Simulation summary

## zinc-blende ZnSe, copper atom occupying a zinc lattice site (Cu_Zn), charge -1, atom: Se with 1 Cu at 2.41 Å and 3 Zn at 2.42 Å, 2.4 Å from the defect
r2SCAN ΔSCF results
remark: such values missed their lab check, which had only other elements
Se 3d BE shift vs. pristine crystal: -0.62 eV
initial-state contribution to the Se 3d core-level shift relative to the perfect crystal: -0.61 eV
screening contribution to the Se 3d binding-energy shift with respect to the pristine crystal: -0.01 eV